HSE06 ΔSCF on r2SCAN+rVV10 geometries run on bare β-Ga2O3(010), surface Ga atom (bonded to 3 O, and to Br of the adsorbate; 0.1 Å below the adsorbate-free surface's top heavy atom; Ga-O 1.76 to 1.87 Å, Ga-adsorbate Br 2.57 Å) beside reacted HBr (split into Br (on Ga) and H (on O)), coverage 0.73 per nm² (remark: its lab check passed, but had no case like this; the surface is metastable, as it has a lower form; other products may be lower) finished: core-level Ga 2p3/2 binding-energy shift (relative to the substrate's own line) = 0.14 eV
r2SCAN ΔSCF on r2SCAN+rVV10 geometries run on bare GaN (101̄0) substrate, surface Ga atom (bonded to 3 N, and to F of the adsorbate; 0.1 Å below the adsorbate-free surface's top heavy atom; Ga-N 1.89 to 1.94 Å, Ga-adsorbate F 1.92 Å) beside intact adsorbed SiF4, coverage 1.01 × 10¹⁴ cm⁻² (remark: its lab check passed, but had no case like this; partly dissociated, with a bond stretched by over 18%) finished: core-level Ga 2p3/2 binding-energy shift (relative to the substrate's own line) = 1.12 eV, initial-state part of the Ga 2p3/2 shift (relative to the substrate's own line) = 0.73 eV, final-state (screening) part of the Ga 2p3/2 shift (relative to the substrate's own line) = 0.39 eV
r2SCAN ΔSCF on r2SCAN+rVV10 geometries run on bare Ta(110), Ga atom (in C2H5Ga; bonded to C, and to 3 Ta of the surface) of reacted GaEt3 (split into C2H5Ga (on Ta), C2H5 (on Ta), C2H4 (on Ta) and H (on Ta)), coverage 0.81 per nm² (remark: not checked against measurements; other products may be lower) finished: core-level Ga 2p3/2 binding-energy shift (relative to Ga bonded to 3 C in gaseous GaEt3, after adding the adsorbate-free surface's work function) = -1.99 eV, initial-state part of the Ga 2p3/2 shift (relative to Ga bonded to 3 C in gaseous GaEt3, after adding the adsorbate-free surface's work function) = 1.40 eV, final-state (screening) part of the Ga 2p3/2 shift (relative to Ga bonded to 3 C in gaseous GaEt3, after adding the adsorbate-free surface's work function) = -3.39 eV
HSE06 ΔSCF on r2SCAN+rVV10 geometries run on bare GaAs (110) substrate, surface Ga atom (bonded to 2 As, and to F of the adsorbate; 0.3 Å below the adsorbate-free surface's top heavy atom) beside reacted NF3 (split into FN (on As and Ga) and 2 × F (on Ga)), coverage 0.74 × 10¹⁴ cm⁻² (remark: its lab check passed, but had no case like this; other products may be lower) finished: core-level Ga 2p3/2 binding-energy shift (relative to the substrate's own line) = 0.47 eV